Calculated properties

## Rb$_{2}$CuHgCl$_{6}$ in I4/mmm, no. 139
r2SCAN+U+rVV10 results
magnitude of the Cu spin magnetic moment with spin-orbit coupling: 0.53 μ_B

## PuPt$_{4}$Au in F$\bar{4}$3m, no. 216
r2SCAN results
magnitude of the Pu spin magnetic moment with spin-orbit coupling: 4.23 μ_B
total spin moment (SOC included): 4.08 μB per formula unit

## Co$_{2}$(TeO$_{3}$)Cl$_{2}$ in P2$_{1}$/m, no. 11
r2SCAN+U+rVV10 results
magnitude of the Co spin magnetic moment with spin-orbit coupling: 2.55 μ_B

## K2Au2NpTe4 in C2/m
r2SCAN+rVV10 results
magnitude of the Np spin magnetic moment with spin-orbit coupling: 3.43 μ_B
total spin moment (SOC included): 3.29 μB per formula unit

## MoIrSi in Pnma, no. 62
r2SCAN results
magnitude of the Mo spin magnetic moment with spin-orbit coupling: 0.60 μ_B

## K$_{3}$Sc$_{3}$CrTe$_{8}$ in R$\bar{3}$m, no. 166
r2SCAN+rVV10 results
magnitude of the Cr spin magnetic moment with spin-orbit coupling: 3.20 μ_B

## CuSb$_{2}$F$_{8}$ in C2/m, no. 12
r2SCAN+rVV10 results
magnitude of the Cu spin magnetic moment with spin-orbit coupling: 0.74 μ_B

## AlCr$_{2}$Te$_{4}$ in Fd$\bar{3}$m, no. 227
r2SCAN+rVV10 results
magnitude of the Cr spin magnetic moment with spin-orbit coupling: 3.46 μ_B
total spin moment (SOC included): 7.00 μB per formula unit